First-principles data

* wurtzite AlN, Ge_Al–O_N complex, q = +1, S = 1/2, approximate Cs symmetry: r²SCAN on HSE06 geometries (remark: this charge is never the stable one) net spin on all the Al atoms 0.06 electrons, net spin on all the Ge atoms 0.43 electrons, net spin on all the N atoms 0.34 electrons, net spin on all the O atoms 0.17 electrons
* corundum (Al2O3), C_O–Cu_i complex, +1 charge state, S = 1, near-C1 symmetry: hybrid DFT (HSE06) net spin on all the Al atoms 0.14 electrons, net spin on all the C atoms 0.92 electrons, net spin on all the Cu atoms 0.54 electrons, net spin on all the O atoms 0.41 electrons